Simulation summary

formula; space group; case; theory; remark; result
Cl absorbed interstitially just under the Al-terminated (001) surface of CuAl2 (θ phase); -; Cl coverage of 1.4 atoms/nm², most favorable site at most 2.15 Å beneath the surface; rev-vdW-DF2; this method missed its lab check on pure metals; "ΔE_abs(Cl) vs. HCl(g) − ½ H2(g) (< 0 exothermic) 2.09 eV; energy difference ΔE with respect to Cl at the surface adsorption site 3.67 eV"
Ta-doped Σ5 (210)[001] symmetric tilt grain boundary of bcc Mo; -; substitutional at the most compressed Mo site, one solute per 0.89 nm²; r²SCAN; this method missed its lab check; solute binding energy relative to a substitutional site in bulk Mo, negative if bound 0.22 eV
the Lu vacancy on Lu/Si-terminated CrB-type LuSi(001); -; ideal cut; GGA-PBEsol; "the same calculation in r2SCAN missed its lab check on pure metals' adatoms; a lower path may exist; this ideal face wouldn't be stable in equilibrium"; "barrier height for migration crosswise to [100] 2.92 eV; Q_⊥ (E_f + E_m) for diffusion perpendicular to [100], stoichiometric crystal at 300 °C 3.98 eV"
free-standing rutile (P42/mnm) GeO2(001) slab with 6 cation layers; -; adsorbate-free; r2SCAN+rVV10; not checked against measurements; "tensile surface stress along the 4.40 Å in-plane lattice vector (compression negative) 4.65 N/m; in-plane surface stress normal to the 4.40 Å lattice vector (positive = tensile) 4.64 N/m; shear surface stress abs(f_12) (axis 1 along the 4.40 Å lattice vector) 0.00 N/m"
a-InGaZnO (In:Ga:Zn = 1:1:4) with one O atom replaced by N; -; at an O site with original Zn–O bond lengths of 1.94, 1.99, 2.01 and 2.02 Å; HISS; "a learned potential made the glass; not checked against measurements, and a related check on crystals missed; a single hole may be bound too weakly; one site in one model; may include the glass's own relaxation"; "transition level ε(−/0) measured down from the CBM 1.05 eV; transition level ε(−/0) measured from the VBM 2.25 eV"
a-InGaZnO (In:Ga:Zn = 2:1:3) with one O atom replaced by N; -; threefold O site in the pristine host, with Ga at 1.89 Å and In at 2.09 and 2.19 Å; r²SCAN; "a learned potential made the glass; not checked against measurements, and a related check on crystals missed; the RPA puts such levels lower in energy; one site in one model; may include the glass's own relaxation"; transition level ε(−/+) measured down from the CBM 0.17 eV
wurtzite AlN; P63mc; Ge replacing Al (Ge_{Al}), net charge -1 e; HSE; -; "Ge–N distance to the 3 nearest N neighbors 2.01 Å; radial force constant k_r between Ge and each of its 3 nearest N neighbours 7.5 eV/Å²; Ge–N distance (4th nearest N atom) 2.71 Å; k_stretch(Ge–N) for the 4th nearest N 0.8 eV/Å²"
reaction Ti(CH3CH(CH3)O)4(g) + 2 SiH3CH3(g) → TiSi2(s) + 4 CH3C(CH3)O(g) + 2/3 CH3CCH(g) + 20/3 H2(g); -; -; ωB97M-V with measured sublimation enthalpies and rev-vdW-DF2's formation energy of the solid; this method missed its lab check; enthalpy of reaction at 298 K 6.61 eV
bare Ru(0001); -; "reaction ethanedithiol → C2H5S2* + H* (by C-H scission; ethanedithiol = 1,2-ethanedithiol), 1.01 nm² cell, gas at 10 Pa"; transition-state theory on r2SCAN+rVV10; "this method missed its lab check on sticking probabilities; with estimated vibrations"; "common logarithm of the net per-site reaction rate in s⁻¹ at 150 °C, competition from other reactions ignored 4.4; common logarithm of the net per-site reaction rate in s⁻¹ at 250 °C, competition from other reactions ignored 4.4; common logarithm of the net per-site reaction rate in s⁻¹ at 350 °C, competition from other reactions ignored 4.3; common logarithm of the net per-site reaction rate in s⁻¹ at 450 °C, competition from other reactions ignored 4.3"
α-quartz SiO2; -; P replacing O (P_{O}), charge 0, spin 1/2, about C1 symmetry, nucleus: O with 2 Si at 1.61 Å, 2.97 Å from the atom with the most spin; HSE; -; integrated p spin density inside the atomic PAW sphere 0.009 electrons
polar orthorhombic (Pca21) ZrO2 with Ge on 6.25% of the cation sites; -; (111) film at -1% biaxial strain, one quasi-random Zr30Ge2O64 cell, single domain, axis 1 the long one and 3 along the polarization as counted from fluorite; r2SCAN+rVV10; not checked against measurements; "elastic modulus C44 81 GPa; elastic modulus C55 68 GPa; elastic modulus C66 108 GPa"
SiBrCl3* → SiBrCl2* + Cl* on the Si-terminated Mo5Si3(110) surface; -; -; optB88-vdW//rev-vdW-DF2; not checked against measurements; Δ_rE for separately adsorbed species -1.57 eV
8L MoS2 (AbA BcB CaC AbA BcB CaC AbA BcB stacking); -; site letters run upward through the stack, cations lowercase and anions uppercase; HSE06-D3(BJ) on r2SCAN+rVV10 geometries; not checked against measurements; "potential step (top vacuum minus bottom vacuum) -365.3 mV; OOP 2D polarization (positive when pointing up) -3.234 pC/m"
diamond cubic Si; Fd-3m; Ga migration by the vacancy mechanism, path: the lowest for long-range travel, on Si's site, paired with a vacancy of Si, charge 0; HSE; the same calculation in r2SCAN missed its lab check; "minimum eigenvalue of ΔP_ij = P_ij(saddle) − ⟨P_ij(ground state)⟩, averaged over orientations, P being the elastic dipole tensor (positive for expansion) -15.8 eV; middle principal value of the elastic dipole difference between the transition state and the orientational average of the ground state, positive for expansion -7.6 eV; largest principal value of the saddle-point elastic dipole tensor relative to the orientationally averaged ground-state dipole tensor (positive for lattice expansion) 4.8 eV"
amorphous In-Ga-Zn oxide (In:Ga:Zn = 4:2:3); -; "O atom (bonded to 3 In and 1 Zn; 3.71 Å from the defect) at interstitial H (charge -1; as H on metal; nearest metals In at 1.8 Å, In at 2.1 Å, Zn at 2.5 Å, Ga at 2.5 Å and Zn at 3.2 Å)"; r²SCAN; "such values missed their lab check; a learned potential made the glass; usually not the lowest form at this charge"; "NQCC C_Q for ¹⁷O -1.66 MHz; EFG asymmetry parameter η 0.64"
fluorinated m-HfO2(-111) at a coverage of 18.3 F atoms nm⁻²; -; "Hf atom (in HfI3; bonded to 3 I, and to 3 F of the surface) of reacted HfI4 (split into HfI3 (on F) and I (on Hf)), 0.76 nm⁻² coverage"; HSE06 ΔSCF on r2SCAN+rVV10 geometries; "not checked against measurements; the surface is metastable, as it has a lower form; other products may be lower; less sure for a transition metal in a compound"; E_B(Hf 4f7/2) − E_B(Hf 4f7/2 of Hf bonded to 4 I in gas-phase HfI4) -0.17 eV
am-In2O3; -; "In atom (bonded to 5 O; to 6 O without the defect; 2.36 Å from the defect) at an O vacancy (charge +2; the missing O was bonded to 3 In; nearest metals In at 2.2 Å, In at 2.4 Å, In at 2.6 Å, In at 3.2 Å and In at 3.6 Å)"; r²SCAN; "not checked against measurements; a learned potential made the glass; without the cell's charged background, about 0.2 eV higher per unit of positive charge; with the core hole its sign may differ"; "initial-state chemical shift of the In 1s binding energy from its mean in the defect-free film 0.10 eV; initial-state contribution to the In 1s binding energy shift, referenced to the same atom with no defect present 0.45 eV"
4H-SiC; P63mc; P–P complex (P_{C}–P_{Si}), global-minimum configuration found for each charge state; HSE; "the pair may not be bound; not checked against measurements"; "formation energy change ΔE_form at the VBM for defect charge +2 and a -1.5% hydrostatic change in cell volume 204 meV; formation energy change ΔE_form at the VBM for defect charge +2 and a +1.5% hydrostatic change in cell volume -199 meV; ΔE_form (-2% biaxial strain, (001) plane, q = +2, E_F at VBM) 664 meV; ΔE_form (+2% biaxial strain, (001) plane, q = +2, E_F at VBM) -290 meV; E_form(ε = -1%) − E_form(ε = 0), uniaxial σ ∥ [100], q = +2, E_F = E_V, lowest-energy orientation 227 meV; E_form(ε = +1%) − E_form(ε = 0), uniaxial σ ∥ [100], q = +2, E_F = E_V, lowest-energy orientation -27 meV"
the gas-phase dissociative ionization e⁻ + CuCp(SMe2) → Cu(SMe2) + Cp⁺ + 2 e⁻; -; -; r2SCAN-D4//ωB97X-D3(BJ); not checked against measurements; thermochemical onset at 0 K 11.59 eV
H_O point defect in a-Al2O3 sandwiched by Ru(0001) contacts; -; site coordinated to 2 Al and 1 Ru, 1.1 Å from the electrode's surface plane at interface 1, 10.5×10¹³ cm⁻²; GGA-PBEsol; "one site in one model; the defect moves or rebonds away from this site; only its sign was checked against measurements"; ΔΦ_e, positive for increasing effective work function -0.47 eV
gaseous IrH(CO); -; name: carbonylhydridoiridium; PBE0-D3(BJ)//ωB97X-D3(BJ); not checked against measurements; "first vertical ionization energy 8.31 eV; adiabatic ionization energy (AIE) 8.27 eV; vertical electron affinity 1.06 eV; anion vertical detachment energy 2.59 eV"
a-InZnO (In:Zn = 1:3); -; "Zn atom (neighbours O at 1.97, 1.98 and 1.99 Å; H at 1.63 Å; nearest metal Zn at 2.87 Å; 1.63 Å from the defect) at interstitial H (charge -1; as H on metal; nearest metals Zn at 1.6 Å, Zn at 1.7 Å, Zn at 2.6 Å, Zn at 2.6 Å and Zn at 2.8 Å)"; LAK on r2SCAN geometries; "such values missed their lab check; a learned potential made the glass; usually not the lowest form at this charge; includes a lasting rearrangement of the glass"; "QCC C_Q for Zn-67 16.3 MHz; EFG asymmetry parameter η 0.43"
GaMe3 adsorbed on amorphous Al2O3 with 7.2 OH per nm²; -; non-dissociative adsorption, θ = 0.90 nm⁻²; rev-vdW-DF2//r2SCAN+rVV10; "not checked against measurements; one small patch, and a learned potential made the glass; the surface is metastable, as it has a lower form; a bond of the surface opens"; adsorption energy, negative when adsorption is favourable -1.08 eV
a-InGaZnO (In:Ga:Zn = 3:1:1) with one O atom replaced by N; -; O position with first-shell Zn at 1.91, 1.94 Å and In at 2.10 Å in the undefected host, E_F at the CB minimum, (1/2)N2 and (1/2)O2 as energy references; HSE; "a learned potential made the glass; not checked against measurements, and a related check on crystals missed; a single hole may be bound too weakly; one site in one model; may include the glass's own relaxation"; E_form, charge state 0 4.36 eV
aqueous cleavage of the Si-O bond of Si(CH3)-O at a corner of the cage Si4O6, whose other corners bear H (a cluster model of a low-k organosilicate) by acid hydrolysis with H3O⁺; -; 3 extra explicit H2O, [etchant] = 1 M, direct route, no adduct; ωB97M-V/C-PCM//B3LYP-D4; "this method missed its lab check; probably too high, as the hydronium must stay beside the bond"; "ΔG‡(25 °C, largest rise from reactants or any earlier minimum) 79.7 kJ/mol; log10 k (Eyring, per bond, k in s⁻¹, 25 °C, 1 M etchant) -1.2"
tetragonal SrAu2Ge2; I4/mmm; DFT-r2SCAN optimised crystal structure; LAK + Boltzmann transport with a constant relaxation time; the same calculation in r2SCAN missed its lab check on Hall coefficients for a constant mean free path; "initial slope dρ_H/dB of the ordinary Hall resistivity for B ∥ a at 295 K (negative if electron-like) 1.84 ×10⁻¹⁰ m³/C; ordinary part of the weak-field Hall coefficient at 295 K for H//c (R_H < 0 if electron-like) -1.23 ×10⁻¹⁰ m³/C; ordinary R_H at 295 K (low-field limit, directional average, negative if electron-like) 0.817 ×10⁻¹⁰ m³/C"
isolated system of one neutral potassium atom and one neutral krypton atom; -; zero of energy at infinitely separated atoms, lowest electronic state obtained; scalar-relativistic PBE0; not checked against measurements; "interatomic potential energy U(r) at r = 3.25 Å 0.112 eV; interatomic potential energy U(r) at r = 3.5 Å 0.062 eV"
P-doped amorphous SiO2 (PSG) with eight Si atoms for every P atom (simulation cell Si32P4O74); -; reaction P=O + HF → P(F)-OH of one molecule with one P=O bond, one reacting P=O bond (1.46 Å, chosen for a low TS), attacked P center bonded to 4 O in all, the bond's O to 1 P; r2SCAN+rVV10; "the glass is a bond-switching model; other bonds change too; the highest of 2 saddles; rough, as the saddle's unstable mode wasn't resolved"; transition-state ΔZPE with respect to the free molecule and the bare glass 0.10 eV
hexagonal Ti5Si3; P63/mcm; Cu interstitial defect (Cu_{i}); r²SCAN; not checked against measurements; dissolution energy of Cu, referenced to bulk Cu 1.38 eV
pristine copper (111) substrate; -; Si atom (bonded to 3 C and Cl) of intact adsorbed SiMe3Cl, 1.14 nm⁻² coverage; r2SCAN ΔSCF on r2SCAN+rVV10 geometries; "its lab check passed, but had no case like this; the hole is probably overscreened in this small cell"; Fermi-referenced Si 2p3/2 XPS binding energy calibrated to a single measured peak 101.48 eV
the gas-phase reaction Hf(OMe)4(OH2) → Hf(OMe)4 + H2O; -; -; ωB97M(2)//PBE0-D3(BJ); not checked against measurements; ΔH_diss(298 K) of the bond 44.6 kJ/mol
planar-constrained hexagonal h-GaN with 33.3% of the cations replaced by Y; -; in-plane lattice fixed to that of wurtzite (0001) at +1% biaxial strain, one Ga32Y16N48 special quasirandom structure; r2SCAN+rVV10; not checked against measurements; "unit-cell dimension a 3.432 Å; c 5.061 Å"